Computed values

## CaSO4 (P6422), at 600 K
r2SCAN results
heat-capacity-weighted relative anharmonic linewidth (% of phonon frequency): 5.4

## NiMnP2O7 (C2), at 300 K
r2SCAN+U results
heat-capacity-weighted relative anharmonic linewidth (% of phonon frequency): 5.4

## C2H3K2O5P (P21/c), at 300 K
r2SCAN+rVV10 results
heat-capacity-weighted relative anharmonic linewidth (% of phonon frequency): 3.8

## Rb2MoO2S2 (C2/c), at 300 K
r2SCAN+rVV10 results
heat-capacity-weighted relative anharmonic linewidth (% of phonon frequency): 3.0

## Na2SrMg(PO4)2 (C2/c), at 300 K
r2SCAN results
heat-capacity-weighted relative anharmonic linewidth (% of phonon frequency): 3.4

## K3B6O10Cl (R3m), at 600 K
r2SCAN results
heat-capacity-weighted relative anharmonic linewidth (% of phonon frequency): 6.3

## Rb2CuV2O4(PO4)2 (P21/c), at 300 K
r2SCAN results
heat-capacity-weighted relative anharmonic linewidth (% of phonon frequency): 3.2

## Na2SrV4O12 (P4/nbm), at 300 K
r2SCAN results
heat-capacity-weighted relative anharmonic linewidth (% of phonon frequency): 3.3

## lithium barium orthophosphate (P31c), at 300 K
r2SCAN results
heat-capacity-weighted relative anharmonic linewidth (% of phonon frequency): 6.5

## K2MgRuH6 (P-3m1), at 300 K
r2SCAN results
heat-capacity-weighted relative anharmonic linewidth (% of phonon frequency): 2.0

## NZP-type sodium zirconium arsenate, at 300 K
r2SCAN results
heat-capacity-weighted relative anharmonic linewidth (% of phonon frequency): 3.9